First-principles data

## rhombohedral NaH3N3C3O3Cl in R3m, biaxial ε_∥ = -1.5%, (0001) plane
r²SCAN results
lowest optical phonon at the zone centre (negative if imaginary): 41.69 cm⁻¹
mean electronic relative permittivity: 2.302
long-wavelength refractive index (mean over directions): 1.517
birefringence (extraordinary less ordinary index): -0.234